Computed values

With r²SCAN, we obtain for Ta5V5Ru2 in Pmma (2/2 superlattice) a Ta–neighbour distance averaged over the 8 closest atoms of 2.755 angstrom. Calculations on Ta2Nb2Mn3Fe in Pmm2 (2 + 2 superlattice) with GGA-PBEsol yield a Ta–neighbour distance averaged over the 8 closest atoms of 2.620 angstrom.